1. Ag1 Ba2 Cu1 La2 O8 (Amm2): vdW-DF-C09 (remark: doubtful: it includes the strain energy of another functional's geometry) mixing energy relative to BaLaCuO4 and BaLaAgO4 in the I4mm structure -6.802 meV atom⁻¹
2. Ag1 Al2 Cu1 Te4 (I-42m): GGA-PBEsol theoretical largest energy gap near the Fermi level 0.583 eV, theoretical energy separation between the highest filled and lowest empty states 0.583 eV
3. Mo2 Si3 Ti3 (Amm2), neutral missing silicon atom (v_Si) (site 3 of 4), vs. pure elements, 32 atoms/cell: LDA (remark: doubtful: it includes the strain energy of another functional's geometry) formation energy E_f 3.97 eV
4. Fe1 Ir2 Ni1 (I-4m2), (100) slab, 7.3-Å-thick slab: r²SCAN total magnetic moment per atom 1.05 μB per atom
5. NiAl2O4 (I41/amd), Pd substituting for Al, 1 in 8: HSE06 (remark: doubtful: the cell isn't fully relaxed) mean density of states in a window of roughly ±0.4 eV centred on E_F 0.000 states/eV per atom, net magnetic moment of the simulation cell (spin only) 7 μ_B, max. atomic spin moment m_s 1.728 μ_B
6. Ta2W2S3Se5 (P3m1), neutral W vacancy (site 2 of 2), 48-atom cell: optB88-vdW mean density of states in a window of roughly ±0.4 eV centred on E_F 0.502 states/eV per atom
7. Co1 Pt2 Zr1 (I4/mmm), (100) slab, 7.8-Å-thick slab: GGA-PBEsol E_surf 2.54 J m⁻²
8. GaTaO4 (Pbcn), (010) surface, 11.6 Å film: HSE06 average distance from each atom to its closest neighbor 1.885 Å, vertical distance between the film's topmost and bottommost nuclei 10.31 Å, shortest interatomic distance d_min 1.837 Å
9. Cd1 Hg5 Te6 (P1): r2SCANh theoretical largest energy gap near the Fermi level 0.252 eV, theoretical energy separation between the highest filled and lowest empty states 0.252 eV
10. Nb2CSb (R-3m): HSE12s mean density of states in a window of roughly ±0.2 eV centred on E_F 0.596 states/eV per atom, average Fermi velocity 4.849 10⁵ m/s
11. Cs1 Mo2 O8 V1 (P-3m1), (10-10) slab, 4.9-Å-thick slab: GGA-PBEsol EA 4.76 eV
12. B1 Ni2 Pt1 (Cmcm), (001) slab, 10.5-Å-thick slab: GGA-PBEsol work function φ 4.42 eV
13. Ba1 Ga2 In2 (I4/mmm): MACE-MPA-0 (machine-learned potential) polycrystalline shear modulus in the Voigt-Reuss-Hill approximation 19.84 GPa, VRH-averaged elastic modulus E 50.27 GPa, elastic stiffness coefficient c11 57.29 GPa, elastic stiffness coefficient c12 22.93 GPa, elastic stiffness coefficient c13 27.50 GPa, elastic stiffness coefficient c33 53.37 GPa
14. Cd1 Cs2 Ge1 Te4 (I-42m), (100) slab, 9.0-Å-thick slab: r²SCAN E_surf 0.19 J m⁻²
15. AuInBi (P63mc), (11-20) surface, 9.0 Å film: HSE06 theoretical electronic band gap 0.00 eV
16. La1 O6 Pb1 Sb1 (P312), neutral copper in an interstitial position (Cu_i), vs. pure elements, 27 atoms/cell: AM05 (remark: doubtful: it includes the strain energy of another functional's geometry) formation energy E_f 1.46 eV
17. Ag2 Au1 In1 (I4/mmm), (100) slab, 8.2-Å-thick slab: r2SCAN+SOC work function φ 4.46 eV
18. Cr1 Rh3 (Pm-3m), chromium-site cadmium (Cd_Cr), 1-in-8 replacement: GGA-PBEsol cell length a 3.755 Å, average nearest-neighbor distance at the 12-coordinate dopant site 2.737 Å, ΔV_atom/V_atom 1.244 %
19. As1 Pd2 Se1 (P21/c), neutral missing arsenic atom (v_As), 32-atom simulation cell: r²SCAN mean density of states in a window of roughly ±0.4 eV centred on E_F 0.450 states/eV per atom
20. Co3 Fe3 Pd1 (I4mm): r²SCAN total magnetic moment per atom 2.04 μB per atom
21. Al3 Ir2 Rh1 Zr3 (P31m), neutral missing aluminum atom (v_Al), 27-atom simulation cell: v2-sregTM mean density of states in a window of roughly ±0.4 eV centred on E_F 0.596 states/eV per atom
22. La2 Pt3 Si4 V1 (P-4m2), silicon-site aluminum (Al_Si) (site 2 of 3), 1-in-16 replacement: GGA-PBEsol mean density of states in a window of roughly ±0.4 eV centred on E_F 0.587 states/eV per atom, near-E_F spin polarization 15.52 %, net magnetic moment of the simulation cell (spin only) 4.562 μ_B, max. atomic spin moment m_s 1.136 μ_B
23. Nb2 Pt1 S10 Sn2 (Cm): rVV10 wavenumber of the lowest-lying optical phonon at the Brillouin zone centre (negative if imaginary) -94.50 1/cm
24. CaMnRhP2 (I-4m2), neutral Mn-on-P antisite, 25-atom cell: GGA-PBEsol (remark: doubtful) mean density of states in a window of roughly ±0.4 eV centred on E_F 0.619 states/eV per atom, near-E_F spin polarization 10.48 %, net magnetic moment of the simulation cell (spin only) 1.774 μ_B, max. atomic spin moment m_s 2.631 μ_B
25. C4 Si3 W1 (Cm), (010) slab, 7.7-Å-thick slab: SG4 work function φ 4.57 eV
26. Hf1 Pt6 Sc1 (P4/mmm), neutral hydrogen in an interstitial position (H_i), vs. pure elements, 32 atoms/cell: BEEF-vdW (remark: doubtful: it includes the strain energy of another functional's geometry) formation energy E_f 0.89 eV
27. Au1 I4 K1 (P21/c), (001) slab, 13.5-Å-thick slab: PET-OMAD-S (machine-learned potential) E_surf 0.11 J m⁻²
28. paramontroseite VO2, vanadium-site rhodium (Rh_V), 1-in-8 replacement: GGA-PBEsol substitution energy 4.37 eV
29. WPdNi6 (P4/mmm): r²SCAN mean density of states in a window of roughly ±0.4 eV centred on E_F 0.998 states/eV per atom
30. Ca2 Pd1 Pt8 Sr1 (C2/m), neutral platinum antisite on the calcium site (Pt_Ca), 36-atom simulation cell: HSE06 mean density of states in a window of roughly ±0.4 eV centred on E_F 0.481 states/eV per atom
31. Al (I4/mmm), Pb substituting for Al, 1 in 36: r²SCAN mean density of states in a window of roughly ±0.4 eV centred on E_F 0.393 states/eV per atom
32. Al1 Fe1 Ru1 Ta1 (F-43m), (110) slab, 12.7-Å-thick slab: GGA-PBEsol E_surf 2.97 J m⁻²